Calculated properties

At the HSE06 hybrid DFT level, polar orthorhombic (Pca21) Hf0.5Zr0.5O2 with Ti on 12.5% of the cation sites (stress-free, one quasi-random Hf14Zr14Ti4O64 cell, single domain, axis 1 the long one and 3 along the polarization as counted from fluorite) (remark: not checked against measurements) shows a piezoelectric stress constant e31 of -5.73 C/m², a piezoelectric stress constant e32 of -3.47 C/m², a piezoelectric stress constant e15 of -0.78 C/m² and a piezoelectric stress constant e24 of 0.36 C/m².
At the r²SCAN + harmonic transition-state theory level, O diffusing interstitially in pentatitanium trisilicide (space group P6$_3$/mcm, no. 193) (direction of maximum diffusivity [001], in O$_2$ at 1 bar, extrapolated from infinite dilution, compound phases not considered) (remark: not checked against measurements; beyond the dilute limit, so only a formal value) shows a log₁₀ of the permeability Φ (atoms m⁻¹ s⁻¹) at 100 °C of 59.0, a log₁₀ of the permeability Φ (atoms m⁻¹ s⁻¹) at 400 °C of 40.3 and a log₁₀ of the permeability Φ (atoms m⁻¹ s⁻¹) at 800 °C of 31.7.